At the optB86b-vdW level, a stack of 4 WSe₂ monolayers arranged as AbA CaC AcA CaC (stacking order: bottom → top, anions: uppercase) (remark: not checked against measurements) shows an electrostatic potential offset of layer 2 relative to layer 1 (averaged over each layer's atoms, layers labelled from the bottom) of 57.5 mV, an electrostatic potential offset of layer 3 relative to layer 2 (averaged over each layer's atoms, layers labelled from the bottom) of 0.6 mV and an electrostatic potential offset of layer 4 relative to layer 3 (averaged over each layer's atoms, layers labelled from the bottom) of -8.8 mV.
According to r²SCAN+rVV10, 8-layer MoS₂ with AbA BcB CaC AbA BcB CaC AbA BcB stacking (stacking order: bottom → top, anions: uppercase) (remark: not checked against measurements) has an electrostatic potential offset of layer 2 relative to layer 1 (averaged over each layer's atoms, layers labelled from the bottom) of -47.3 mV, an interlayer charge transfer (electrons moving from layer 1 up to layer 2) of 1.74 ×10¹² cm⁻², an electrostatic potential offset of layer 3 relative to layer 2 (averaged over each layer's atoms, layers labelled from the bottom) of -56.6 mV, an interlayer charge transfer (electrons moving from layer 2 up to layer 3) of 1.79 ×10¹² cm⁻², an electrostatic potential offset of layer 4 relative to layer 3 (averaged over each layer's atoms, layers labelled from the bottom) of -57.2 mV and an interlayer charge transfer (electrons moving from layer 3 up to layer 4) of 1.80 ×10¹² cm⁻².
According to optB86b-vdW, a stack of α-In2Se3-type In2S3 (fourfold side down), α-In2Se3-type In2S3 (fourfold side down) and α-In2Se3-type In2S3 (fourfold side up) (bottom to top) in AbBcA BcCaB CbAaC stacking (sites lettered from the bottom, anions in capitals) (remark: not checked against measurements; rough, as the gap is nearly or fully closed) has an electrostatic potential offset of layer 2 relative to layer 1 (averaged over each layer's atoms, layers labelled from the bottom) of -1150.4 mV and an electrostatic potential offset of layer 3 relative to layer 2 (averaged over each layer's atoms, layers labelled from the bottom) of 91.2 mV.
At the r²SCAN+rVV10 level, a 4-layer stack of H-MoTe2 in AbA BcB AbA BcB stacking (sites lettered from the bottom, anions in capitals) (remark: not checked against measurements) shows an electrostatic potential offset of layer 2 relative to layer 1 (averaged over each layer's atoms, layers labelled from the bottom) of -41.8 mV, an interlayer charge transfer (electrons moving from layer 1 up to layer 2) of 1.44 ×10¹² cm⁻², an electrostatic potential offset of layer 3 relative to layer 2 (averaged over each layer's atoms, layers labelled from the bottom) of 47.7 mV, an interlayer charge transfer (electrons moving from layer 2 up to layer 3) of -1.57 ×10¹² cm⁻², an electrostatic potential offset of layer 4 relative to layer 3 (averaged over each layer's atoms, layers labelled from the bottom) of -55.0 mV and an interlayer charge transfer (electrons moving from layer 3 up to layer 4) of 1.64 ×10¹² cm⁻².